We ran DFT-r2SCAN on TaSnS2 [P6_3/mmc] (+2% equibiaxial strain in (0001), other strain components zero) and found that its average distance from each atom to its closest neighbor is 2.577 Å, its shortest center-to-vertex distance in the S coordination polyhedron is 2.486 Å and its largest S–ligand distance in the first coordination shell is 2.486 Å.

When a sheet of MoSe2 (uniaxially strained in-plane by +1.2%, normal to a shortest lattice vector) is calculated with DFT-PBE, the average distance from each atom to its closest neighbor is 2.543 Å, the thickness d from the bottommost to the topmost atom is 3.328 Å, the shortest center-to-vertex distance in the Se coordination polyhedron is 2.543 Å, the largest Se–ligand distance in the first coordination shell is 2.553 Å and the in-plane lateral strain is -0.256 %.

We ran DFT-PBE on InAuH2O4 [Pm] (constrained to the YAuH2O4 lattice) and found that its average distance from each atom to its closest neighbor is 1.455 Å and its average nearest-neighbor distance at the 7-coordinate In site is 2.313 Å.

When a sheet of In6Se5S (in-plane strain: -1%, biaxial) is calculated with DFT-r2SCAN, the average distance from each atom to its closest neighbor is 2.611 Å, the thickness d from the bottommost to the topmost atom is 5.420 Å, the shortest center-to-vertex distance in the S coordination polyhedron is 2.529 Å and the largest S–ligand distance in the first coordination shell is 2.540 Å.

When fluoroperovskite CsCaF3 (shear strain of +1.12% between the [110] and [001] directions) is calculated with DFT-PBEsol, the average distance from each atom to its closest neighbor is 2.433 Å, the shortest center-to-vertex distance in the F coordination polyhedron is 2.249 Å and the largest F–ligand distance in the first coordination shell is 2.249 Å.

When BaSrTi2O6 [I4mm] (shear strain of +1.5% between the [001] and [100] directions) is calculated with DFT-PBE, the average distance from each atom to its closest neighbor is 2.045 Å, the shortest center-to-vertex distance in the Sr coordination polyhedron is 2.675 Å and the largest Sr–ligand distance in the first coordination shell is 3.055 Å.

We ran rev-vdW-DF2 on PbGeS2 [Pmc2_1] (uniaxial ε_[100] = -1.5%, ε⊥ = 0) and found that its average distance from each atom to its closest neighbor is 2.503 Å, its shortest center-to-vertex distance in the S coordination polyhedron is 2.358 Å and its largest S–ligand distance in the first coordination shell is 2.490 Å.

When a sheet of CdSiSeTe2 (uniaxially strained in-plane by +1%, normal to a shortest lattice vector) is calculated with DFT-PBE, the average distance from each atom to its closest neighbor is 2.776 Å, the thickness d from the bottommost to the topmost atom is 6.860 Å, the shortest center-to-vertex distance in the Cd coordination polyhedron is 2.915 Å, the largest Cd–ligand distance in the first coordination shell is 2.928 Å and the in-plane lateral strain is -0.774 %.

When AgIn2Bi2 [I4mm] (constrained to the CuIn2Bi2 lattice) is calculated with PBE+D3(BJ), the average distance from each atom to its closest neighbor is 3.119 Å and the average nearest-neighbor distance at the 12-coordinate Ag site is 3.119 Å.

We ran DFT-PBE on Ga3SbPAs [P3m1] (constrained to the In3SbPAs lattice) and found that its average distance from each atom to its closest neighbor is 2.641 Å and its average nearest-neighbor distance at the 4-coordinate Ga site is 2.715 Å.

When InGa4ScN6 [P3m1] (constrained to the InGa4AlN6 lattice) is calculated with DFT-PBEsol, the average distance from each atom to its closest neighbor is 1.940 Å and the average nearest-neighbor distance at the 4-coordinate Sc site is 2.016 Å.

We ran DFT-r2SCAN on YSc2InN4 [P2/m] (+3.6% equibiaxial strain in (001), other strain components zero) and found that its average distance from each atom to its closest neighbor is 2.345 Å, its shortest center-to-vertex distance in the Y coordination polyhedron is 2.423 Å and its largest Y–ligand distance in the first coordination shell is 2.438 Å.

We ran DFT-PBE on Co3NiSi8 [Cmmm] (+2% biaxial strain in the (010) plane, other dimensions held) and found that its average distance from each atom to its closest neighbor is 2.343 Å, its shortest center-to-vertex distance in the Si coordination polyhedron is 2.338 Å and its largest Si–ligand distance in the first coordination shell is 2.387 Å.

When tetragonal perovskite KNbO3 (-2.4% equibiaxial strain in (001), other strain components zero) is calculated with DFT-PBE, the average distance from each atom to its closest neighbor is 2.071 Å, the shortest center-to-vertex distance in the Nb coordination polyhedron is 1.837 Å and the largest Nb–ligand distance in the first coordination shell is 1.965 Å.

We ran DFT-r2SCAN on NbW2Mo3C6 [P3m1] (uniaxial ε_[11-20] = +4.5%, ε⊥ = 0) and found that its average distance from each atom to its closest neighbor is 2.205 Å, its shortest center-to-vertex distance in the Mo coordination polyhedron is 2.178 Å and its largest Mo–ligand distance in the first coordination shell is 2.264 Å.

We ran PBE+D3(BJ) on Mo2S2SeTe [P3m1] (uniaxial ε_[11-20] = +2%, ε⊥ = 0) and found that its average distance from each atom to its closest neighbor is 2.498 Å, its shortest center-to-vertex distance in the S coordination polyhedron is 2.424 Å and its largest S–ligand distance in the first coordination shell is 2.441 Å.

When Zn7S5Se2 [I-4m2] (shear strain of +3.38% between the [001] and [100] directions) is calculated with DFT-PBEsol, the average distance from each atom to its closest neighbor is 2.335 Å, the shortest center-to-vertex distance in the Se coordination polyhedron is 2.405 Å and the largest Se–ligand distance in the first coordination shell is 2.432 Å.

When Fe2Ru3Ni3 [Pmmm] (uniaxial ε_[010] = +2.4%, ε⊥ = 0) is calculated with DFT-PBEsol, the average distance from each atom to its closest neighbor is 2.542 Å, the shortest center-to-vertex distance in the Ni coordination polyhedron is 2.534 Å and the largest Ni–ligand distance in the first coordination shell is 2.613 Å.

We ran DFT-PBE on CaNi5 [P6/mmm] (constrained to the CaZn5 lattice) and found that its average distance from each atom to its closest neighbor is 2.711 Å and its mean distance between the Ni site and its first-shell neighbors is 2.654 Å.

When Sr3Au2 [R-3] (+1.12% shear strain between [0001] and [11-20]) is calculated with DFT-PBE, the average distance from each atom to its closest neighbor is 3.225 Å, the shortest center-to-vertex distance in the Au coordination polyhedron is 3.195 Å and the largest Au–ligand distance in the first coordination shell is 3.672 Å.

When InGa2AlO6 [R3] (uniaxial ε_[1-100] = +3%, ε⊥ = 0) is calculated with DFT-PBEsol, the average distance from each atom to its closest neighbor is 1.950 Å, the shortest center-to-vertex distance in the In coordination polyhedron is 2.095 Å and the largest In–ligand distance in the first coordination shell is 2.305 Å.

We ran DFT-PBEsol on TaVO5 [Cm] (constrained to the TaNbO5 lattice) and found that its average distance from each atom to its closest neighbor is 1.821 Å and its average nearest-neighbor distance at the 6-coordinate V site is 1.984 Å.

We ran DFT-PBEsol on CoNiGe4 [R-3m] (uniaxial ε_[0001] = +1%, ε⊥ = 0) and found that its average distance from each atom to its closest neighbor is 2.427 Å, its shortest center-to-vertex distance in the Ni coordination polyhedron is 2.449 Å and its largest Ni–ligand distance in the first coordination shell is 2.485 Å.

When ordered Zn0.5Cd0.5Se [P3m1] (+3.6% equibiaxial strain in (0001), other strain components zero) is calculated with DFT-PBE, the average distance from each atom to its closest neighbor is 2.595 Å, the shortest center-to-vertex distance in the Zn coordination polyhedron is 2.514 Å and the largest Zn–ligand distance in the first coordination shell is 2.621 Å.

When HfN [P6_3/mmc] is calculated with DFT-PBE (remark: doubtful), the average distance from each atom to its closest neighbor is 2.271 Å and the unit-cell parameter c is 5.439 Å.

When a sheet of TiS2 is calculated with DFT-PBEsol, the average distance from each atom to its closest neighbor is 2.402 Å, the thickness d from the bottommost to the topmost atom is 2.850 Å, the a is 3.350 Å and the average nearest-neighbor distance at the 3-coordinate S site is 2.402 Å.

We ran DFT-PBE on rock-salt ScN [Fm-3m] (+1.5% shear strain between [001] and [110]) and found that its average distance from each atom to its closest neighbor is 2.259 Å, its shortest center-to-vertex distance in the N coordination polyhedron is 2.259 Å and its largest N–ligand distance in the first coordination shell is 2.259 Å.

We ran DFT-PBE on MnNiTi2O6 [R3] (+1.12% shear strain between [11-20] and [0001]) and found that its average distance from each atom to its closest neighbor is 1.923 Å, its shortest center-to-vertex distance in the Ni coordination polyhedron is 2.068 Å and its largest Ni–ligand distance in the first coordination shell is 2.136 Å.

When Zn2TeSe [P-4m2] (+1% biaxial strain in the (100) plane, other dimensions held) is calculated with DFT-PBE, the average distance from each atom to its closest neighbor is 2.568 Å, the shortest center-to-vertex distance in the Se coordination polyhedron is 2.535 Å and the largest Se–ligand distance in the first coordination shell is 2.544 Å.

When a sheet of HfZrTiSe6 (in-plane strain: -1.2%, biaxial) is calculated with DFT-PBE, the average distance from each atom to its closest neighbor is 2.619 Å, the thickness d from the bottommost to the topmost atom is 3.260 Å, the shortest center-to-vertex distance in the Hf coordination polyhedron is 2.648 Å and the largest Hf–ligand distance in the first coordination shell is 2.690 Å.

When B2 TiRu [Pm-3m] (+3.6% biaxial strain in the (111) plane, other dimensions held) is calculated with DFT-PBE, the average distance from each atom to its closest neighbor is 2.668 Å, the shortest center-to-vertex distance in the Ru coordination polyhedron is 2.668 Å and the largest Ru–ligand distance in the first coordination shell is 2.754 Å.

When ordered TiSi0.5Ge1.5 [C2] (uniaxial ε_[001] = +1%, ε⊥ = 0) is calculated with DFT-r2SCAN, the average distance from each atom to its closest neighbor is 2.616 Å, the shortest center-to-vertex distance in the Ge coordination polyhedron is 2.617 Å and the largest Ge–ligand distance in the first coordination shell is 2.882 Å.